the reaction SiH4* + Cl* → SiH3* + HCl* on Si-terminated PtSi(011) (axes b < a < c) precovered with 6.3 Cl per nm², 1.58 nm² cell
functional: optB88-vdW//rev-vdW-DF2
remark: the same calculation in rev-vdW-DF2 missed its lab check on clean surfaces' barriers; the layer rearranges into a higher form than its reference, and a lower one may exist; only an estimate, as no saddle converged
activation energy Ea (reference: reactants adsorbed separately): 0.89 eV

α-cristobalite SiO2(101) with 2.4 OSiMe3 and 2.4 OH per nm², O atom (in a molecule with no bond to the surface; bonded to C; accepting an H bond from O) of intact adsorbed CF3COOH, coverage 0.61 per nm²
functional: r2SCAN ΔSCF on r2SCAN+rVV10 geometries
remark: its lab check passed, but had no case like this; one of several forms of this termination; at best metastable, as a reacted form is lower
O 1s BE (vs. E_vac of the adsorbate-free surface, one-point calibration to experiment): 537.97 eV
O 1s binding energy shift relative to the substrate peak: 0.70 eV
O 1s core-level shift excluding final-state screening, relative to the same line of the substrate: 0.62 eV
relaxation contribution to the O 1s chemical shift with respect to the substrate peak: 0.08 eV

cleavage of bromine from surface-bound MoO2Br, with MoO2 and Br both staying adsorbed, on Mo5Si3(110) terminated by silicon
functional: r2SCAN+rVV10//rev-vdW-DF2
remark: the same calculation in rev-vdW-DF2 missed its lab check; no saddle, and the path may rise further
barrier along the proposed path, relative to the adsorbed reactant: 0.46 eV

amorphous In-Zn mixed oxide with a molar In-to-Zn ratio of 1:2, 12 O atoms (those within 4 Å of the defect) at an O vacancy holding one H (charge +1; as H on metal; the missing O was bonded to 1 In and 3 Zn; nearest metals Zn at 1.9 Å, Zn at 2.0 Å, In at 2.3 Å, Zn at 2.6 Å and Zn at 3.4 Å)
functional: r²SCAN
remark: not checked against measurements; a learned potential made the glass; without the cell's charged background, about 0.2 eV higher per unit of positive charge
initial-state ⟨EB(defect) − EB(no defect)⟩ for the O 1s level of the same atoms: 0.02 eV

an O vacancy near the interface of SiO2 on the polar faces of Al0.25Ga0.75N, 1.0 Å into the amorphous SiO2 from interface 1, the metal face, (0001), of Al0.25Ga0.75N against SiO2, at a site bonded to 1 Al + 1 Si
functional: TASK
remark: one site in one model; includes a wider rearrangement of the stack; the same calculation in HSE06 missed its lab check
effective electron correlation energy, U_eff, of the defect in charge state +1: -0.67 eV

adsorbate-free monoclinic HfO2(-111), band of the antisymmetric Mo-F stretch of F bonded to Mo (one mode per cell) at the reacting site after the step MoF6 → MoF5* + F*, cell area 1.3 nm²
functional: rev-vdW-DF2
remark: such values missed their lab check in r2SCAN+rVV10; other bonds also changed, which the equation doesn't show; the product may have lower forms
band position (harmonic approximation): 613 cm⁻¹

corundum (Al2O3), substitutional La on the Al site adjacent to substitutional Cl on the O site, charge 0, spin 1/2, about C1 symmetry, nucleus: O with 4 Al at 1.80 to 1.99 Å, 3.34 Å from the atom with the most spin
functional: HSE
remark: this charge is never the stable one
¹⁷O Fermi contact term: -177 MHz
axial component of the ¹⁷O hyperfine tensor, (A∥ − A_iso)/2: -8.68 MHz
electric quadrupole interaction constant eQV_zz/h of O-17: 3.41 MHz
nuclear quadrupole coupling asymmetry η: 0.17
∫(ρ↑ − ρ↓) dV over the atom's Voronoi cell: 0.101 electrons
s-orbital spin population in the atom's PAW sphere: 0.018 electrons

wurtzite Zn0.67Mg0.33O(0001) capacitor with Ru(0001) electrodes under short-circuit boundary conditions, hcp ruthenium contacts strained to fit a film 8 cation layers thick, ordered alloy with the less common cation in zigzag chains, sharp interfaces, single polarization domain
functional: LDA on r2SCAN+rVV10 geometries
remark: not checked against measurements; a band edge is near the Fermi level in r2SCAN+rVV10, so carriers may spill into the film
out-of-plane electric field E_film (negative if opposed to the polarization P): 5.2 MV/cm

TiSi (Pnma), Ca migration by the vacancy mechanism, on Si's site, paired with a vacancy of Si, axes b < c < a
functional: r²SCAN
remark: in the lowest pair an atom of Ti has filled the Si vacancy and left its own site empty
Bader charge on Ca in the most stable configuration: 1.13 e
m_Ca, lowest-energy state: 0.02 Bohr magnetons
ΔV_rel (ground state): 8.6 Å³
shortest Ca-Ti distance in the lowest-energy state: 2.68 angstrom
shortest Ca-Si distance in the lowest-energy state: 2.92 angstrom

GaP, Mo interstitial, at the lowest point of the migration energy curve
functional: GGA-PBEsol
remark: not checked against measurements
relaxation volume ΔV_rel of the 0 charge state: 4.8 Å³

RC for the gas-phase protolysis ZnCl2 + CH3CH(CH3)OH → Zn(CH3CH(CH3)O)Cl + HCl, S = 0
functional: PBE0-D3(BJ)//ωB97X-D3(BJ)
remark: not checked against measurements
H_rel (298 K, separated reactants as zero): -77.3 kJ/mol

monoclinic ZrO2, F interstitial adjacent to substitutional Ge on the Zr site, charge 0, spin 1/2, about C1 symmetry, nucleus: O with 1 O at 2.07 Å and 3 Zr at 2.10 to 2.16 Å, 2.07 Å from the atom with the most spin
functional: HSE
remark: a lower, rearranged state exists
¹⁷O Fermi contact term: -53.2 MHz
axial component of the ¹⁷O hyperfine tensor, (A∥ − A_iso)/2: -60.6 MHz
electric quadrupole interaction constant eQV_zz/h of O-17: -3.99 MHz
nuclear quadrupole coupling asymmetry η: 0.31
∫(ρ↑ − ρ↓) dV over the atom's Voronoi cell: 0.360 electrons
s-orbital spin population in the atom's PAW sphere: 0.009 electrons

amorphous In-Zn mixed oxide with a molar In-to-Zn ratio of 1:1, In atom (bonded to 6 O; to 5 O without the defect; 3.94 Å from the defect) at interstitial H (charge -1; as a hydroxyl; nearest metals In at 2.6 Å, In at 2.7 Å, In at 3.2 Å, In at 3.2 Å and In at 3.4 Å)
functional: LAK on r2SCAN geometries
remark: such values missed their lab check, which had only other elements; a learned potential made the glass; it may ionize in a larger cell; metals trap two of the electrons, and in HSE06 such forms are almost never as stable as charge +1
C_Q(¹¹⁵In): 116 MHz

acac ligand detachment from Ir(acac)3* to give Ir(acac)2* + acac* on Ir(211) with H preadsorbed at 5.5 × 10¹⁴ atoms/cm², 1.82 nm² cell, acac: acetylacetonate
functional: harmonic transition-state theory on RPBE//rev-vdW-DF2
remark: DFT didn't follow the whole path; may be too fast, as any rise to the separated fragments isn't counted; the reactant is unbound in this method, so this means little
log10 k_fwd (s⁻¹) at 200 °C: -1.0
log10 k_fwd (s⁻¹) at 300 °C: 1.7
log10 k_fwd (s⁻¹) at 400 °C: 3.7

a-SiC:H (42 at.% H, Si40C44H60), reaction Si-C + HCl → Si-Cl + H-C of one molecule with one Si-C bond, at one typical 1.92 Å bond of the attacked SiC4 unit, leaving-group C attached to 2 H and 2 Si, its other bonds at 103°, 109° and 120° to this one
functional: r2SCAN on r2SCAN+rVV10 geometries
remark: the same calculation in r2SCAN+rVV10 missed its lab check on reaction energies; the glass is a bond-switching model
energy of reaction from the separated gas molecule and glass, negative when energetically favored: 1.99 eV

amorphous In-Ga mixed oxide with a molar In-to-Ga ratio of 2:1, Ga atom (neighbours O at 1.82, 1.83, 1.83 and 1.94 Å; nearest metal Ga at 3.00 Å; 3.17 Å from the defect) at interstitial H (charge +1; as a hydroxyl; nearest metals In at 2.5 Å, In at 2.6 Å, In at 2.7 Å, In at 2.7 Å and Ga at 3.2 Å)
functional: LAK on r2SCAN geometries
remark: such values missed their lab check; a learned potential made the glass
⁷¹Ga C_Q: 21.2 MHz
asymmetry parameter of the nuclear quadrupole interaction: 0.88

amorphous In-Ga mixed oxide with a molar In-to-Ga ratio of 1:1, Ga atom (bonded to 4 O; 3.04 Å from the defect) at an O vacancy holding one H (charge -1; as H on metal; the missing O was bonded to 1 In and 3 Ga; nearest metals In at 1.5 Å, Ga at 1.7 Å, Ga at 2.1 Å, Ga at 2.7 Å and Ga at 3.0 Å)
functional: r²SCAN
remark: not checked against measurements; a learned potential made the glass; metals trap two of the electrons, and in HSE06 such forms are almost never as stable as charge +1; includes a lasting rearrangement of the glass; without the cell's charged background, about 0.2 eV higher per unit of positive charge; with the core hole its sign may differ
Ga 1s binding energy shift in the initial-state approximation, relative to the Ga mean in the pristine film: 0.10 eV
initial-state Ga 1s core-level binding energy shift relative to the same atom in the defect-free structure: -0.07 eV

zircon-type HfSiO4, substitutional Y on the Hf site adjacent to antisite Si on the Hf sublattice, charge 0, spin 1/2, about Cs symmetry, nucleus: Hf with 8 O at 2.11 to 2.29 Å, 4.64 Å from the atom with the most spin
functional: HSE
remark: a lower, rearranged state exists; the isotropic part lacks core polarization
isotropic hyperfine coupling constant of ¹⁷⁷Hf: -1.26 MHz
axial part (A∥ − A_iso)/2 of the ¹⁷⁷Hf hyperfine tensor: -0.04 MHz

amorphous Si3N4 surface carrying 4.3 × 10¹⁴ NH2/cm² and 4.3 × 10¹⁴ NH/cm², band of the rock of CH3 bonded to N (mixed with the antisymmetric deformation of CH3 bonded to N; the highest in wavenumber of 4 such; 2 modes per cell) at the reacting site after the step N-H* + Hf(NMe2)4 → N-Hf(NMe2)3* + HNMe2, cell area 1.2 nm²
functional: r2SCAN+rVV10
remark: such values missed their lab check in r2SCAN+rVV10; one small patch, and a learned potential made the glass; the product may have lower forms
harmonic frequency ω of the band's lowest-frequency mode: 1267 cm⁻¹
harmonic wavenumber of the highest mode in the band: 1279 cm⁻¹
harmonic frequency (E ⊥ surface): 1270 cm⁻¹
ω_harm (E ∥ surface): 1276 cm⁻¹

Ge(111) terminated with 1 ML H (one per top Ge atom) and carrying an extra 1.6 H/nm², 1.25 nm² surface cell
functional: r2SCAN+rVV10
remark: a rebuilt layer, which a real surface needn't reach
Q_Bader (mean) of added H bound to 1 Ge: -0.33 e
mean H-Ge bond length for added hydrogen bonded to 1 Ge: 1.545 angstrom

rutile TiO2, substitutional F on the O site adjacent to substitutional Al on the Ti site, charge -1, spin 1/2, about C1 symmetry, nucleus: Ti with 6 O at 1.88 to 2.06 Å, 2.89 Å from the atom with the most spin
functional: r2SCAN on HSE06 geometries
∫(ρ↑ − ρ↓) dV over the atom's Voronoi cell: 0.105 electrons

clean GaN(0001)-2×2 with Ga adatoms, reaction SiH2Cl2(g) → SiH2Cl* + Cl* (dissociative adsorption; SiH2Cl goes to the Ga adatom and Cl to the Ga rest atom) at an adatom and the nearest rest atom (bare Ga and bare Ga), 1.05 nm² cell
functional: transition-state theory on HSE06-D3(BJ)//r2SCAN+rVV10
remark: r2SCAN+rVV10 missed its lab check on barriers
lg(r/s⁻¹) per free surface site, gas → TS, 1 Torr, 900 °C: 4.5
lg(r/s⁻¹) per free surface site, gas → TS, 1 Torr, 1100 °C: 4.1

BN (#216), Mo interstitial migration, path: the lowest for long-range travel, charge +2
functional: r²SCAN
remark: a rival form or path lies close; not checked against measurements
lowest principal component of the activation elastic dipole tensor, transition state minus the orientation average of the ground state (positive if the crystal expands): -24.6 eV
intermediate principal value of the saddle-point elastic dipole tensor relative to the orientation-averaged ground state (positive = expansive): -5.2 eV
largest eigenvalue of ΔPij = Pij(saddle) − ⟨Pij(ground state)⟩ averaged over orientations (positive for lattice expansion): 4.6 eV

Ni at the (11-24)[1-100] symmetric tilt grain boundary in hcp Ru, one solute atom per 0.65 nm²
functional: RPBE
remark: the same calculation in r2SCAN missed its lab check
energy change on moving the solute from a substitutional site in bulk Ru to the most stable segregation site: -0.34 eV

N_Si–H complex near the Si(001)/HfO2 interface, 1.8 Å inside the Si from interface 1, where its top (001) surface meets HfO2
functional: HSE
remark: one site in one model; includes a wider rearrangement of the stack; its depth differs with its charge; not checked against measurements
binding energy with respect to atomic H (positive = exothermic binding), q = 0 → 0: 4.94 eV
dissociation energy to release a free H atom with the Fermi level at the VBM of Si (positive if bound): 4.04 eV
E_bind (isolated H atom reference, EF = EV + Eg/2 of Si, > 0 if bound): 3.47 eV
binding energy relative to an isolated H atom with the Fermi level at the Si conduction band minimum (positive = bound): 2.91 eV

amorphous Ga-Zn oxide (Ga:Zn = 1:2), Zn atom (bonded to 4 O at 1.92 to 1.98 Å) (the higher in coupling of 2 such), defect-free, quenched sample 6
functional: r²SCAN
remark: such values missed their lab check; a learned potential made the glass
zinc-67 quadrupolar coupling C_Q: 18.3 MHz
asymmetry parameter of the nuclear quadrupole interaction: 0.29

C (Fd-3m), In migration by the vacancy mechanism, path: the lowest for long-range travel, on C's site, paired with a vacancy of C, charge -2
functional: r²SCAN
remark: depends on the cell's size; this method missed its lab check
lowest principal component of the activation elastic dipole tensor, transition state minus the orientation average of the ground state (positive if the crystal expands): -23.2 eV
intermediate principal value of the saddle-point elastic dipole tensor relative to the orientation-averaged ground state (positive = expansive): 24.2 eV
largest eigenvalue of ΔPij = Pij(saddle) − ⟨Pij(ground state)⟩ averaged over orientations (positive for lattice expansion): 51.8 eV

magnesium solute at the Σ11[1-10](332) symmetrical tilt grain boundary in face-centered cubic aluminum, solute swapped for an Al atom 1.3 Å from the plane of the boundary, one per 1.12 nm² of boundary area
functional: r²SCAN
remark: this method missed its lab check
energy change on moving the solute from a substitutional site in bulk Al to the segregation site: -0.09 eV

excess Ta atom in non-crystalline InGaZnO4, in charge state +5, EF = (E_VBM + E_CBM)/2, averaged over the most favourable site per cell
functional: PBEsol on r2SCAN geometries
remark: not checked against measurements; a learned potential made the glass
solution energy with bulk tantalum as the reference state: -8.68 eV
E_sol (ref. free Ta atom): -17.61 eV

solid Li4(C4F9O)4 (C4F9O has SMILES [O-]C(C(F)(F)F)(C(F)(F)F)C(F)(F)F), 4 formula units per primitive cell of the P21/c molecular crystal
functional: rev-vdW-DF2
average length of the Li–F bonds: 2.176 angstrom
average length of the Li–O bonds: 1.966 angstrom
mean bridged Li-Li distance: 2.744 angstrom
shortest intermolecular F···F distance: 2.73 angstrom
shortest intermolecular d(F···C): 3.33 angstrom
shortest intermolecular C···C distance: 4.09 angstrom

InAs (#216), brittle cleavage parallel to the (100) crystallographic plane, stepped cleavage surface, 6.11 Å × 6.11 Å surface cell
functional: PBEsol on rescaled r2SCAN geometries
remark: not checked against measurements; may be of another magnetic state; the clean faces are a reconstruction, which may need heat to form; may depend on the slab's thickness
relaxed cleavage energy (sum over both faces, most stable structure found in r2SCAN): 1.40 J m⁻²

SiH3CH3 adsorbate on tetragonal MoSi2(112) (Si termination) precovered with CH3 at 6.5 nm⁻², surface cell area 1.24 nm²
functional: rev-vdW-DF2
remark: this method missed its lab check on clean surfaces; the surface itself rearranges; the layer rearranges into a lower form than its reference; may include a further rebuilding of the surface
adsorption energy (negative values indicate binding): -0.24 eV
ΔE_ads relative to the clean surface (positive = weaker adsorption): 0.08 eV